With RPBE//rev-vdW-DF2, we obtain for (CH3)3CN* → CH3C(CH2)(CH3)N* + H* on Mo(321) (remark: not checked against measurements) a reaction energy for separately adsorbed reactants and products of -0.28 eV.